First-principles data

1. mercury(II) selenide, two-dimensional structure: r2SCAN meta-GGA VBM depth below vacuum 5.31 eV
2. GaAlSe3 (space group #12), two-dimensional structure, 1 layer: HSEsol VBM depth below vacuum 6.91 eV
3. (11-20)-oriented CuPbF6 surface (space group #148), 10.8 Å film: MS-PBEl VBM depth below vacuum 8.03 eV
4. (1 0 0)-oriented Li2HgSiSe4 surface (space group #121), 5.7 Å film: DFT (PBEsol) VBM depth below vacuum 5.17 eV
5. NaGaO2 (space group Pna21), (010) surface, 3.6 Å film: PBEsol+D3 VBM depth below vacuum 5.25 eV
6. Mg2BN2Br, slab cut parallel to the (010) plane, about 10 Å thick, with Ga for the outermost B: WC VBM depth below vacuum 4.89 eV
7. ZrP2O6F2 (space group #164), two-dimensional structure, 1 layer: HSEsol VBM depth below vacuum 9.26 eV
8. (11-20)-oriented SrMg5P4 surface (space group #164), 6.3 Å film: DFT (PBEsol) VBM depth below vacuum 4.46 eV
9. ordered HfS1.75Se0.25 (space group #8), two-dimensional structure, 2 layers: rVV10 VBM depth below vacuum 6.27 eV
10. gallium chloride, two-dimensional structure: MGGAC VBM depth below vacuum 8.76 eV
11. SrAg2Te2 (space group P-3m1), (11-20) surface, 13.9 Å film: HISS VBM depth below vacuum 5.05 eV
12. BeHgS2 (space group Pna21), (100) surface, 16.0 Å film: r2SCAN meta-GGA VBM depth below vacuum 6.28 eV
13. (0 1 0)-oriented PbCd3S4 surface (space group #8), 10.5 Å film: r2SCAN meta-GGA VBM depth below vacuum 5.55 eV
14. Si2Se (space group Cmcm), sheet, 3 layers: mTASK VBM depth below vacuum 4.84 eV
15. stannous sulfide (space group #36), two-dimensional structure, 2 layers: OFR2 VBM depth below vacuum 4.69 eV; vs measured: SnS (Pnma): ionisation energy = 4.71 eV (single crystal, 300 K, XPS)
16. (0 1 0)-oriented brannerite-type UTi2O6 surface, 7.5 Å film: r2SCAN meta-GGA VBM depth below vacuum 3.85 eV
17. AsP5, neutral P-on-As antisite in a sheet, 30-atom cell: sX-LDA (remark: doubtful) VBM depth below vacuum 5.52 eV
18. (11-20)-oriented MgAs2O6 surface (space group #162), 7.2 Å film: DFT (PBEsol) VBM depth below vacuum 7.60 eV
19. (1 0 0)-oriented ordered Hg0.75Zn0.25Te surface (space group #121), 12.8 Å film: r2SCAN meta-GGA VBM depth below vacuum 5.36 eV
20. molybdenum(IV) telluride (space group #187), two-dimensional structure, 1 layer: DFT-LDA VBM depth below vacuum 5.13 eV; vs measured: MoTe2 (P63/mmc): ionisation energy = 4.9 eV ((0001) face, photoemission)
21. SrSnF6 (space group Fm-3m), (001) surface, 4.4 Å film: PBEsol+D3(BJ) VBM depth below vacuum 8.42 eV
22. (1 0 0)-oriented CsMgBi surface (space group #129), 10.0 Å film: HSE12s VBM depth below vacuum 3.32 eV
23. (1 0 0)-oriented K2ThAu2Te4 surface (space group #12), 8.1 Å film: MS-B86bl VBM depth below vacuum 4.20 eV
24. (1 0 0)-oriented CdZn2SSe2 surface (space group #119), 8.0 Å film: r2SCAN meta-GGA VBM depth below vacuum 5.88 eV
25. ytterbium(III) fluoride, slab cut parallel to the (010) plane, about 10 Å thick, with Br for the outermost F: HSE06 hybrid DFT (remark: doubtful: the result may owe much to the strain of another method's geometry; 4f levels left out) VBM depth below vacuum 5.93 eV
26. In4PAs3 (space group Pmn21), (100) surface, 10.7 Å film: HSE06 hybrid DFT VBM depth below vacuum 5.33 eV
27. YZnPS (space group #166), two-dimensional structure, 2 layers: DFT-LDA VBM depth below vacuum 6.29 eV
28. (1 0 0)-oriented TiVC surface (space group #119), 4.1 Å film: DFT (PBEsol) VBM depth below vacuum 3.78 eV
29. Pb6S5 (space group C2/m), (110) surface, 5.9 Å film: r2SCAN meta-GGA VBM depth below vacuum 3.04 eV
30. (0 0 1)-oriented perovskite YbCoO3 surface, 10.0 Å film: r2SCAN meta-GGA (remark: 4f levels left out) VBM depth below vacuum 5.42 eV
31. In6Ga2TeSe7, sheet: r2SCAN+D3(BJ) (remark: doubtful) VBM depth below vacuum 6.04 eV
32. PdCuBr6 (space group C2/m), sheet, 1 layer: r2SCAN+rVV10 VBM depth below vacuum 6.55 eV